Compound & Symmetry & Method & Atomic volume [Å³/atom] \\
\hline
Sn2Mo2S7Se & P3m1 & PBE+D3(BJ) & 19.8 \\